RbSnSb (space group R3m)
functional: r²SCAN+rVV10 shifted to the HSE06 gap
refractive index at long wavelengths: 3.16
electronic permittivity: 10.0
refractive index at 589 nm: 4.03
birefringence at long wavelengths: 0.496
birefringence at 589 nm: 1.364
onset of direct absorption at 1 per μm: 1.36 eV

Br8Cl2Sr5 (space group P4/n, tetragonal)
functional: r²SCAN+rVV10
electrons per atom (filled shells, Br 4p): 5.8
band centre from the valence band top (filled shells, Br 4p): -1.23 eV
electrons per atom (filled shells, Cl 3p): 5.8
band centre from the valence band top (filled shells, Cl 3p): -2.10 eV

Ca3La2O14Sb3 (space group C2/m, monoclinic)
functional: r2SCAN meta-GGA
net spin moment (with spin-orbit coupling): 0.99 μB per formula unit

LaMgRbS3 (space group Cmcm, orthorhombic)
functional: HSE06 hybrid DFT
calculated band gap: 3.86 eV

LaN2PaTe (space group I4mm, tetragonal)
functional: r2SCAN meta-GGA
electrons per atom (filled shells, La 5d): 1.6
band centre from the valence band top (filled shells, La 5d): -2.76 eV
electrons per atom (filled shells, La 4f): 0.2
band centre from the valence band top (filled shells, La 4f): -1.75 eV
electrons per atom (filled shells, Pa 6d): 2.2
band centre from the valence band top (filled shells, Pa 6d): -3.40 eV

Li2O6PuTl (space group R3, rhombohedral)
functional: r2SCAN meta-GGA
field gradient Vzz (Tl): 0.42 ×10²¹ V/m²
field gradient's asymmetry (Tl): 0.00

Bi2HfRh2Zr (space group Pm, monoclinic)
functional: r2SCAN meta-GGA
volume: 21.8 Å³/atom

F3Mn (space group C2/c, monoclinic)
functional: r²SCAN+U shifted to the HSE06 gap
refractive index at long wavelengths: 1.74
electronic permittivity: 3.04
refractive index at 589 nm: 1.88
birefringence at long wavelengths: 0.148
birefringence at 589 nm: 0.240
onset of direct absorption at 1 per μm: 2.38 eV

GaSe2Ta4Te6 (space group Imm2, orthorhombic)
functional: r²SCAN+rVV10
electron mass (along a): 0.83 m_e
electron mass (along b): 0.96 m_e
electron mass (along c): 1.3 m_e

AlCo3Y2 (space group P63/mmc, hexagonal)
functional: r2SCAN meta-GGA
electrons per atom (filled shells, Y 4d): 2.3
band centre from the Fermi level (filled shells, Y 4d): -2.27 eV
electrons per atom (filled shells, Co 3d): 7.7
band centre from the Fermi level (filled shells, Co 3d): -2.48 eV
electrons per atom (filled shells, Al 3p): 2.6
band centre from the Fermi level (filled shells, Al 3p): -2.56 eV

Mg2Ir5InSi2 (space group P4/mbm)
functional: r2SCAN meta-GGA
plasma frequency: 4.41 eV
rms Fermi velocity: 6.52 ×10⁵ m/s
resistivity times mean free path: 17.4 ×10⁻¹⁶ Ω m²
lowest plasma frequency: 2.70 eV
highest plasma frequency: 6.61 eV
resistivity times mean free path along best axis: 8.08 ×10⁻¹⁶ Ω m²

Al6B2FeMgO18Si2 (space group Pmc21, orthorhombic)
functional: r²SCAN+U
electron density of states mass: 0.86 m_e
effective density of conduction states at 300 K: 2e+19 per cm³
distance to the next conduction band of its spin: 0.13 eV
hole density of states mass: 23 m_e
effective density of valence states at 300 K: 2.7e+21 per cm³
distance to the next valence band of its spin: 0.00 eV